r2SCAN+rVV10 predicts that Mg2ScS3 (P-3m1) has a bandwidth of hyperbolic dispersion of 0.88 eV, a chroma √(a*² + b*²) of 29, a perceptual lightness L* of 55, an a* (CIE 1976 L*a*b*) of -15, a b* of 25 and a lowest of the three principal plasma energies of 0.08 eV. r²SCAN gives LiCd₂ (P6₂22) a bandwidth of hyperbolic dispersion of 0.00 eV, a chroma √(a*² + b*²) of 0.0, a perceptual lightness L* of 93, an a* (CIE 1976 L*a*b*) of 0.00, a b* of 0.0 and a lowest of the three principal plasma energies of 6.36 eV. r2SCAN+rVV10 predicts that Mg₂PdAgGeSb (P2₁/m) has a bandwidth of hyperbolic dispersion of 0.00 eV, a chroma √(a*² + b*²) of 4, a perceptual lightness L* of 74, an a* (CIE 1976 L*a*b*) of -2, a b* of -3 and a lowest of the three principal plasma energies of 3.12 eV. r²SCAN gives CaY₆SbS₇ (F4̄3m) a bandwidth of hyperbolic dispersion of 0.00 eV, a chroma √(a*² + b*²) of 15, a perceptual lightness L* of 38, an a* (CIE 1976 L*a*b*) of 6, a b* of -14 and a lowest of the three principal plasma energies of 3.49 eV. r²SCAN gives RhTe2 (C2/m) a bandwidth of hyperbolic dispersion of 0.04 eV, a chroma √(a*² + b*²) of 2, a perceptual lightness L* of 78, an a* (CIE 1976 L*a*b*) of 0.00, a b* of -2 and a lowest of the three principal plasma energies of 1.09 eV. r2SCAN+rVV10 gives Pt₃S₄ (Fmmm) a bandwidth of hyperbolic dispersion of 0.00 eV, a chroma √(a*² + b*²) of 10, a perceptual lightness L* of 62, an a* (CIE 1976 L*a*b*) of 1, a b* of -10 and a lowest of the three principal plasma energies of 1.52 eV. r²SCAN gives Tb₁₂P₃Se₁₀ (P1̄) a bandwidth of hyperbolic dispersion of 0.00 eV, a chroma √(a*² + b*²) of 25, a perceptual lightness L* of 40, an a* (CIE 1976 L*a*b*) of 17, a b* of -18 and a lowest of the three principal plasma energies of 3.14 eV. r²SCAN gives MgTi₅N₆ (C2/m) a bandwidth of hyperbolic dispersion of 0.00 eV, a chroma √(a*² + b*²) of 44, a perceptual lightness L* of 65, an a* (CIE 1976 L*a*b*) of 29, a b* of 33 and a lowest of the three principal plasma energies of 4.20 eV. r²SCAN predicts that CaAu (Cmcm) has a bandwidth of hyperbolic dispersion of 0.00 eV, a chroma √(a*² + b*²) of 15, a perceptual lightness L* of 73, an a* (CIE 1976 L*a*b*) of 14, a b* of 7 and a lowest of the three principal plasma energies of 4.08 eV. r²SCAN predicts that Cu₄Zn₃Sn (Im3̄m) has a bandwidth of hyperbolic dispersion of 0.00 eV, a chroma √(a*² + b*²) of 4, a perceptual lightness L* of 88, an a* (CIE 1976 L*a*b*) of -2, a b* of 3 and a lowest of the three principal plasma energies of 7.86 eV. r2SCAN+rVV10 predicts that In₃SeS₃ (R3̄m) has a bandwidth of hyperbolic dispersion of 0.00 eV, a chroma √(a*² + b*²) of 2, a perceptual lightness L* of 61, an a* (CIE 1976 L*a*b*) of -1, a b* of 1 and a solar absorptivity of a planar surface of 70 %. r2SCAN+rVV10 predicts that CuAlOTe (P4/nmm) has a bandwidth of hyperbolic dispersion of 0.15 eV, a chroma √(a*² + b*²) of 12, a perceptual lightness L* of 64, an a* (CIE 1976 L*a*b*) of -3, a b* of -11 and a lowest of the three principal plasma energies of 1.46 eV. r2SCAN+rVV10 gives YSnS₂ (R3̄m) a bandwidth of hyperbolic dispersion of 0.42 eV, a chroma √(a*² + b*²) of 11, a perceptual lightness L* of 55, an a* (CIE 1976 L*a*b*) of 11, a b* of 0.0 and a lowest of the three principal plasma energies of 1.82 eV. r2SCAN+rVV10 predicts that GeMo2O6 (P42/mnm) has a bandwidth of hyperbolic dispersion of 0.00 eV, a chroma √(a*² + b*²) of 9, a perceptual lightness L* of 48, an a* (CIE 1976 L*a*b*) of 6, a b* of -6 and a solar absorptivity of a planar surface of 75 %. r²SCAN predicts that Zr2NTe2 (P-3m1) has a bandwidth of hyperbolic dispersion of 0.19 eV, a chroma √(a*² + b*²) of 5, a perceptual lightness L* of 72, an a* (CIE 1976 L*a*b*) of 5, a b* of 1 and a lowest of the three principal plasma energies of 0.83 eV. r²SCAN gives SrIn (Fdd2) a bandwidth of hyperbolic dispersion of 0.00 eV, a chroma √(a*² + b*²) of 2, a perceptual lightness L* of 82, an a* (CIE 1976 L*a*b*) of 0.00, a b* of 2 and a solar absorptivity of a planar surface of 41 %.